First-principles data

Measurements on bulk Ti3Bi (phase not stated) find a band gap of 0 eV (a metal, no gap). Within BEEF-vdW, a (101)-oriented Ti₃Bi surface [I4/mcm] (11.8 Å thick film) is found to have a calculated band gap E_g of 0.00 eV.

Sr₅Au₄Ge [P4/mmm] was studied in GGA-PBEsol, where its calculated band gap E_g equals 0.00 eV.

Within r2SCAN+D3(BJ), MgSn₇O₈ [Amm2] is found to have a calculated band gap E_g of 0.93 eV.

a (110)-oriented Ba₅Sr₄Mg surface [P4/mmm] (6.1 Å thick film) was studied in GGA-PBEsol, where its calculated band gap E_g equals 0.00 eV.